Simulation summary

Task: estimate the DFT-LDA result for Cd₅OSe₄ (I4̄m2).
Answer: volume 24.6 Å³/atom

Task: estimate the hybrid DFT (HSE06) result for CaAl2Ga4 (I4/mmm).
Answer: volume 19.2 Å³/atom

Task: estimate the DFT (PBEsol) result for InCuY (P6̄2m).
Answer: volume 20.3 Å³/atom

Task: estimate the DFT (PBEsol) result for Mg3ZnTe4 (P-43m) (+3% biaxial strain in the (111) plane).
Answer: volume 33.1 Å³/atom

Task: estimate the revTPSS result for ZnRuZrSc (F4̄3m).
Answer: volume 17.2 Å³/atom

Task: estimate the PET-OMAD-S (machine-learned potential) result for ordered In₀.₅Ga₀.₅Se (Pmn2₁).
Answer: volume 24.0 Å³/atom

Task: estimate the PET-OMAD-S (machine-learned potential) result for CaPdAuGa (R3m).
Answer: volume 20.2 Å³/atom

Q: What does DFT (PBEsol) give for Ta2NbVN4 (P4mm) (remark: not the ground state; doubtful)?
A: The volume is 10.1 Å³/atom.

Q: What does SevenNet-0 (machine-learned potential) give for Sc4SbS4 (I4/m)?
A: The volume is 21.6 Å³/atom.

Q: What does DFT (r2SCAN) give for GaAlAs2 (Cm)?
A: The volume is 22.8 Å³/atom.

Task: estimate the DFT (r2SCAN) result for ordered Mg₀.₄Zn₀.₆Se₀.₈Te₀.₂ (R3m) (-1.2% uniaxial strain along [1-100]).
Answer: volume 25.3 Å³/atom

Q: What does DFT (r2SCAN) give for CuMgSe₂ (Cm)?
A: The volume is 23.2 Å³/atom.

Task: estimate the hybrid DFT (HSE06) result for HfMnO₃ (R3̄).
Answer: volume 12.2 Å³/atom

Task: estimate the BEEF-vdW result for NbTi₂B₂ (P4/mbm).
Answer: volume 12.1 Å³/atom

Task: estimate the DFT (PBEsol) result for ordered In₀.₂₅Al₀.₇₅P₀.₂₅Sb₀.₇₅ (R3m).
Answer: volume 28.2 Å³/atom

Task: estimate the PET-OMat-S (machine-learned potential) result for Cu₂SiO₄ (I4̄2d) (-0.8% biaxial strain in the (001) plane).
Answer: volume 11.5 Å³/atom